Simulation summary

Sr3Ag2 (space group R-3) by r2SCAN meta-GGA => electron phonon coupling lambda 0.22, three lowest branches share of lambda 25 %, superconducting temperature 0.00 K, superconducting temperature anisotropic 0.00 K, Sommerfeld coefficient with phonon enhancement 8.6 mJ/(K² mol of formula units), states of both spins at Fermi level 0.60 per eV per atom
Zn₄TeSe₃ (space group P-43m, No. 215), Se 3d XPS peak, reference: 2H-NbSe2, in space group 194 by r2SCAN meta-GGA => binding energy from the valence band top 53.63 eV, binding energy shift 0.53 eV, initial state part of the shift -0.20 eV, screening part of the shift 0.73 eV
GaNaTe₂ (space group I4/mcm, No. 140), absolute temperature 300 K by r2SCAN+rVV10 => cubic forces at classical thermal displacements percent of harmonic 22, four phonon percent of heat carrying phonons scattering 27, tunnelling percent of conductivity 10
AuRbO₂ (space group Cmcm, No. 63), absolute temperature 300 K by r2SCAN meta-GGA => frequency below which heat is carried in 100 nm grains (50%) 130 cm-1, frequency below which heat is carried in 100 nm grains (90%) 249 cm-1
BaCo2(PO4)2·H2O (space group C2) by r2SCAN+U => formation energy -2.20 eV/atom
Sr₃LiAs₂H (space group Pnma, No. 62) by r2SCAN meta-GGA => rms displacement at 298 K (Li, a) 0.128 Å, rms displacement at 298 K (Li, b) 0.113 Å, rms displacement at 298 K (Li, c) 0.138 Å, rms displacement at 298 K (Sr, a) 0.097 Å, rms displacement at 298 K (Sr, b) 0.103 Å, rms displacement at 298 K (Sr, c) 0.106 Å
HoKRb₂F₆ (space group P2₁/c, No. 14) by r2SCAN meta-GGA => highest polar longitudinal frequency 441 cm-1
Ga₃Co (space group P4₂/mnm, No. 136), hole transport by r2SCAN with spin–orbit coupling (remark: The undoped crystal's own electrons and holes change the coefficient by 10 μV/K or more up to 10²¹ per cm³ at 300 K, up to 10²¹ at 600 K and up to 10²¹ at 900 K, and the second set's often at heavier doping and lower temperature too. Those values, of which some even have their sign reversed, hang on the overlap, and on giving electrons and holes the same relaxation time) => Seebeck coefficient at 600 K (doping 1e+18 per cm³) -16 μV/K, Seebeck coefficient at 600 K (doping 1e+19 per cm³) -16 μV/K, Seebeck coefficient at 600 K (doping 1e+20 per cm³) -16 μV/K, Seebeck coefficient at 600 K (doping 1e+21 per cm³) -18 μV/K
TaON (space group C2/m), at 300 K by r2SCAN meta-GGA => lattice thermal conductivity 8.7 W/(m K), isotopically pure lattice thermal conductivity 8.7 W/(m K), lattice thermal conductivity in 100 nm grains 5.4 W/(m K), lattice thermal diffusivity 3.8 mm²/s, isochoric heat capacity 2.29 MJ/(m³ K), heat capacity weighted anharmonic linewidth percent of frequency 1.9
IrTiBaO₆ (space group P312, No. 149), absolute temperature 300 K by r2SCAN meta-GGA => cubic forces at classical thermal displacements percent of harmonic 16, four phonon percent of heat carrying phonons scattering 10, tunnelling percent of conductivity 7
FeBiLaCaO₆ (space group Pc, No. 7), absolute temperature 300 K by r2SCAN+U => cubic forces at classical thermal displacements percent of harmonic 18, four phonon percent of heat carrying phonons scattering 9, tunnelling percent of conductivity 35
AlFe₄VSi₂ (space group R-3m, No. 166) by r2SCAN with spin–orbit coupling (remark: The undoped crystal's own electrons and holes change the coefficient by 10 μV/K or more up to 10¹⁸ per cm³ at 600 K and up to 10¹⁹ at 900 K, and the second set's often at heavier doping and lower temperature too. Those values hang on the gap, and on giving electrons and holes the same relaxation time) => undoped conductivity over relaxation time (600 K) 0.038 ×10¹⁸ per Ω m s, undoped conductivity over relaxation time (900 K) 0.58 ×10¹⁸ per Ω m s
TiGa₂O₅ (space group C2/c, No. 15) by HSE06 hybrid DFT => electronic permittivity 4.56, refractive index 2.14, birefringence 0.122, reflectance below the gap 0.131, electronic polarisability 10.5 Å³ per formula unit
dravite (NaMg₃Al₆Si₆O₃₁B₃H₄) by r2SCAN meta-GGA => largest longitudinal e 0.38 C/m², largest longitudinal d 2.3 pC/N, largest shear d 4.4 pC/N, size of hydrostatic d 2.3 pC/N, largest longitudinal g 40.9 mV m/N, largest thickness coupling k2 1.4 %
MoBa₂O₃F₄ (space group Cc, No. 9), absolute temperature 300 K by r2SCAN meta-GGA => lattice thermal conductivity 1.2 W/(m K), isotopically pure lattice thermal conductivity 1.2 W/(m K), lattice thermal conductivity in 100 nm grains 1.1 W/(m K), lattice thermal diffusivity 0.56 mm²/s, isochoric heat capacity 2.22 MJ/(m³ K), heat capacity weighted anharmonic linewidth percent of frequency 4.9
Sc2GeTe4 (space group C2/m) by r2SCAN+rVV10 (remark: without LO-TO splitting) => highest zone-center phonon frequency 246 cm-1